Q: What does HSE06 on r2SCAN geometries give for an In atom (bonded to 5 O; to 6 O without the defect; 2.14 Å from the defect) at an O vacancy (charge 0; the missing O was bonded to 3 In and 1 Ga; nearest metals In at 1.9 Å, In at 2.1 Å, In at 2.4 Å, Ga at 2.4 Å and Ga at 3.7 Å) in amorphous 3:2:1 indium-gallium-zinc oxide (remark: such values missed their lab check, which had only other elements; a learned potential made the glass; it may ionize in a larger cell)?
A: The QCC C_Q for In-115 is 234 MHz.